Simulation summary

When a Si atom (bonded to 3 O at 1.67 to 1.70 Å and 1 Hf at 2.79 Å; 2.8 Å from the defect's centre; 0.9 Å into the amorphous SiO2 from the interface) at an O vacancy with added H (charge -1; 1.6 Å into the amorphous HfO2 from the interface) in a stack of amorphous HfO2 on amorphous SiO2 is calculated with PBEsol ΔSCF on HSE06 geometries (remark: atoms' shifts narrowly missed their lab check; one small model of the interface; includes a wider rearrangement of the stack; atoms move off their sites; the frozen core made Si's shifts 12% too large in test molecules), the change in the same atom's Si 2p binding energy on introducing the defect is -1.57 eV, the initial-state term of ΔE_B(Si 2p) relative to the same atom in the defect-free model is -1.07 eV and the final-state relaxation contribution to the Si 2p BE shift vs. the same atom with no defect is -0.50 eV. When a Si atom (bonded to 2 O at 1.64 to 1.69 Å, 1 C at 1.86 Å and 1 Si at 2.48 Å; 1.5 Å from the defect's centre; 0.6 Å into the amorphous SiO2 from the interface) at an O vacancy (charge 0; 1.7 Å into the amorphous SiO2 from the interface) in a stack of SiO2 on 4H-SiC(11-20) is calculated with PBEsol ΔSCF on HSE06 geometries (remark: atoms' shifts narrowly missed their lab check; one small model of the interface; the frozen core made Si's shifts 12% too large in test molecules; includes this model's interface dipole), the Si 2p CLS vs. the mean BE inside defect-free 4H-SiC is 0.83 eV, the initial-state Si 2p CLS vs. the mean line of the defect-free 4H-SiC interior is 0.62 eV and the final-state contribution to the Si 2p core-level shift relative to the mean line inside defect-free 4H-SiC is 0.21 eV. When a Si atom (bonded to 3 N at 1.73 to 1.77 Å and 1 Si at 2.64 Å; 1.3 Å from the defect's centre; 3.3 Å into the amorphous Si3N4 from the interface at the N face (000-1) of Al0.25Ga0.75N) at an N vacancy (charge -1; 4.0 Å into the amorphous Si3N4 from the interface at the N face (000-1) of Al0.25Ga0.75N) in a stack of slab of Al0.25Ga0.75N with Si3N4-covered polar faces is calculated with HSE06 ΔSCF (remark: atoms' shifts narrowly missed their lab check; one small model of the interface; a bond of the stack has broken; the frozen core made Si's shifts 12% too large in test molecules), the change in the same atom's Si 2p binding energy on introducing the defect is -0.61 eV. When a Si atom (bonded to 4 O at 1.59 to 1.64 Å; 4.0 Å from the defect's centre; 2.2 Å into the amorphous SiO2 from the interface) at an O dangling bond (backed by one Si) (charge 0; spin moment 1 μB; 4.2 Å into the amorphous SiO2 from the interface) in a stack of (111)Si/SiO2 structure is calculated with HSE06 ΔSCF (remark: atoms' shifts narrowly missed their lab check; one small model of the interface; the mean of any spin-split line; atoms move off their sites; the defect has rebonded away from its first site; the frozen core made Si's shifts 12% too large in test molecules; includes this model's interface dipole), the Si 2p core-level shift relative to the mean binding energy inside defect-free Si is 3.81 eV. We ran PBEsol ΔSCF on r2SCAN geometries on Cl on C's site next to interstitial O in 4H-SiC (P63mc) (4H polytype, charge -1, on the C site with 4 Si at 1.89 Å, atom: Si with 3 C at 1.86 Å, 1 Cl at 2.31 Å and 2 Si at 2.45 to 2.46 Å, 2.3 Å from the defect) (remark: such values missed their lab check; the frozen core may make Si's shifts 10 to 20% too large) and found that its Si 2p core-level shift relative to the same site in the perfect crystal is -1.36 eV and its Si 2p core-level binding energy shift relative to the average over Si sites in the perfect crystal is -1.34 eV. We ran HSE06 ΔSCF on a Si atom (bonded to 4 Si at 2.32 to 2.37 Å; 3.2 Å from the defect's centre; 7.9 Å into the Si from the other interface) at interstitial H (charge +1; 8.3 Å into the Si from the interface) in a stack of (001)Si/Si3N4 structure (remark: atoms' shifts narrowly missed their lab check; one small model of the interface; the frozen core made Si's shifts 12% too large in test molecules) and found that its Si 2p core-level shift relative to the mean binding energy inside defect-free Si is 0.41 eV. We ran HSE06 ΔSCF on a Si atom (bonded to 1 F at 1.58 Å and 3 O at 1.60 to 1.61 Å; bonded to the added F; 5.9 Å into the amorphous SiO2 from the interface) at an O dangling bond (backed by one Si) with F in place of the O (charge 0; 5.8 Å into the amorphous SiO2 from the interface) in a stack of SiO2/Si0.75Ge0.25(110) stack with the Si0.75Ge0.25 coherently strained to silicon (remark: atoms' shifts narrowly missed their lab check; one small model of the interface; the frozen core made Si's shifts 12% too large in test molecules) and found that its change in the same atom's Si 2p binding energy on introducing the defect is 0.52 eV.